Simulation summary

With GGA-PBEsol, we obtain for rhombohedral CsLaSTe (R3m, rhombohedral) (-3.6% biaxial strain in the (0001) plane) an atomic volume of 34.5 Å3/atom.